Calculated properties

Nb₄V₃ (P6/mmm)
functional: PBEsol
volumetric mass density: 7.87 g/cc
energy relative to competing phases: 68 meV per atom
density of states at the Fermi level: 1.31 per eV per atom